Computed values

Compound, System, Theory, E_vac − E_F [eV]
CoFe, "(010) film, about 8 Å thick ({110} on the underlying cubic axes), with Ru for the outermost Fe", optB86b-vdW, 5.27